Within DFT (r2SCAN), Mg3GaSn2 (Cmmm, no. 65) is found to have a theoretical band gap with spin-orbit coupling of 0.00 eV. Within DFT (r2SCAN), Sr2Ni3CuSb4 (P-4m2, no. 115) is found to have an elastic constant (C11) of 121 GPa, an elastic constant (C12) of 58.2 GPa, an elastic constant (C13) of 59.9 GPa, an elastic constant (C33) of 126 GPa, an elastic constant (C44) of 29.5 GPa and an elastic constant (C66) of 35.4 GPa. 1T-palladium disulfide was studied in r2SCAN+rVV10, where its colour CIELAB (L*) equals 81, its colour CIELAB (a*) equals 0.00, its colour CIELAB (b*) equals -4 and its colour CIELAB (C*) equals 4. Within DFT (r2SCAN), La2NiAg (P21/m, no. 11) is found to have an elastic constant (C44) of 10.4 GPa, an elastic constant (C55) of 8.5 GPa, an elastic constant (C66) of 15.7 GPa, an elastic constant (C15) of 4.9 GPa, an elastic constant (C25) of 3.5 GPa and an elastic constant (C35) of -0.9 GPa. Within DFT (r2SCAN), BaSrCa2Au (P4/mmm, no. 123) is found to have a unscreened plasma energy of free electrons of 2.69 eV, a lowest plasmon of 4.17 eV, a width of clear window above plasmon of 0.00 eV, a plasmonic quality −ε1/ε2 at 633 nm of 0.69, a sunlight absorbed by an opaque piece of 42 % and a daylight through a 10 nm film of 50 %. Within DFT (r2SCAN), Pt4SnSb3 (Pmm2, no. 25) is found to have a resistivity times mean free path along worst axis of 15.5 ×10⁻¹⁶ Ω m². YbMnSi (Pnma, no. 62) was studied in DFT (r2SCAN), where its theoretical band gap with spin-orbit coupling equals 0.00 eV. LaUZn2Sb2O2 (P4mm) was studied in hybrid DFT (HSE06), where its theoretical band gap equals 0.70 eV. Within r2SCAN+rVV10, La2NTe (Cccm, no. 66) is found to have a gap slope with pressure of 19.4 meV/GPa, a theoretical gap slope with log volume of -0.91 eV, a theoretical least direct gap slope with log volume of -2.11 eV, a log moment slope with log volume of 0.01 and a hydrostatic bulk modulus of 46.8 GPa. La2Pd8B (Amm2, no. 38) was studied in DFT (r2SCAN), where its states at the Fermi level per eV per atom of its element (La 5d) equals 0.25, its states at the Fermi level per eV per atom of its element (La 4f) equals 0.035, its states at the Fermi level per eV per atom of its element (Pd 4d) equals 0.28 and its states at the Fermi level per eV per atom of its element (B 2p) equals 0.36. Within DFT (r2SCAN), YAgAuSi2 (I-4m2, no. 119) is found to have a plasma frequency of 4.60 eV, a rms Fermi velocity of 8.73 ×10⁵ m/s, a resistivity times mean free path of 20.7 ×10⁻¹⁶ Ω m², a lowest plasma frequency of 4.34 eV, a highest plasma frequency of 4.73 eV and a resistivity times mean free path along best axis of 20.6 ×10⁻¹⁶ Ω m². YMo2SiC (Cmcm) was studied in DFT (r2SCAN), where its mean Bader charge (Y) equals 1.82 e, its mean Bader charge (Mo) equals 0.38 e, its mean Bader charge (Si) equals -0.92 e and its mean Bader charge (C) equals -1.65 e. Within r2SCAN+rVV10 shifted to the HSE06 gap, CsNaSrCl4 (P21/m, no. 11) is found to have an onset of direct absorption at 1 per μm of 6.22 eV, a theoretical onset above band gap of 0.10 eV, an onset of direct absorption at 10 per μm of 7.26 eV, a direct absorption at 589 nm of 0.00 per μm and an efficiency of an ideal solar cell 0.5 μm thick by direct absorption of 0.0 %. Within r2SCAN+rVV10, LaAlTe2 (Pm, no. 6) is found to have a bulk over shear modulus of 1.53, a longitudinal sound speed of 4.07 km/s, a transverse sound speed of 2.41 km/s, a mean sound speed of 2.66 km/s, a Debye temperature of 257 K and a minimum lattice thermal conductivity of 0.52 W/(m K). Within DFT (r2SCAN), Ba2MgAg6Ga (R-3m, no. 166) is found to have a nearest neighbours (Ag–Ga) of 2.56 Å, a nearest neighbours (Mg–Ag) of 2.74 Å and a nearest neighbours (Ba–Ag) of 3.49 Å. Within DFT (r2SCAN), Ti5InBi2 (I4/mcm, no. 140) is found to have an interband ε2 (0.5 eV) of 52, an interband ε2 (0.75 eV) of 45, an interband ε2 (1 eV) of 32, an interband ε2 (1.25 eV) of 28, an interband ε2 (1.5 eV) of 22 and an interband ε2 (2 eV) of 15. Within DFT (r2SCAN), Sr8AgZn2 (Cm) is found to have a plasma frequency of 1.59 eV, a rms Fermi velocity of 2.27 ×10⁵ m/s, a resistivity times mean free path of 48.1 ×10⁻¹⁶ Ω m², a lowest plasma frequency of 1.35 eV, a highest plasma frequency of 1.74 eV and a resistivity times mean free path along best axis of 40.5 ×10⁻¹⁶ Ω m². Within hybrid DFT (HSE06), Tl2PbNiF6 (Pmmn) is found to have a sizes of the largest moments within atomic spheres (Ni) of 1.75 μB. Within DFT (r2SCAN), Sc2PtSi2 (P4/mbm, no. 127) is found to have a unscreened plasma energy of free electrons of 2.22 eV, a least unscreened plasma energy over polarisations of 2.00 eV, a lowest plasmon of 17.63 eV, a sunlight absorbed by an opaque piece of 53 %, a daylight through a 10 nm film of 25 % and a width of hyperbolic range of 0.00 eV. Mg2RhGa8 (P4/mmm, no. 123) was studied in DFT (r2SCAN), where its interband ε2 (3 eV) equals 13 and its interband ε2 (5 eV) equals 4.0. La2RuCuN (P4/mmm, no. 123) was studied in DFT (r2SCAN), where its volume equals 20.8 Å³ per atom. NbV6Mo2 (C2/m) was studied in DFT (r2SCAN), where its formation energy equals -0.05 eV per atom. Sc2Fe3Si5 (P4/mnc, no. 128) was studied in DFT (r2SCAN), where its mean Bader basin volume (Sc) equals 10.4 Å³, its mean Bader basin volume (Fe) equals 12.7 Å³ and its mean Bader basin volume (Si) equals 14.9 Å³. Mn2FeIr (I-4m2, no. 119) was studied in DFT (r2SCAN), where its states at the Fermi level equals 0.41 per eV per atom.